propene adsorbed on α-cristobalite SiO2(101) with 4.9 single silanols per nm², 0.61 intact molecules per nm²
functional: r²SCAN+rVV10
remark: this method missed its lab check
adsorption energy (negative if bound): -0.45 eV

NH₃ on a Si(100)-(2×1) slab whose dimer atoms each carry one Cl, 0.85 intact molecules per nm²
functional: rev-vdW-DF2//r²SCAN+rVV10
remark: not checked against measurements
adsorption energy (negative if bound): -0.21 eV

AlHMe2 adsorbed on amorphous Al2O3 with 7.2 OH per nm², 0.90 intact molecules per nm²
functional: ωB97M-V//r²SCAN+rVV10
remark: not checked against measurements; one small patch, and a learned potential made the glass; counts from the monomer, though the vapour can be largely dimers; the surface is metastable, as it has a lower form; a bond of the surface opens
adsorption energy (negative if bound): -2.15 eV

RuCp2 adsorbed on Ru(0001)
functional: rev-vdW-DF2
remark: this method missed its lab check
adsorption energy (negative if bound): -1.14 eV
formation energy (against Ru(s), CH4(g) and H2(g)): 10.83 eV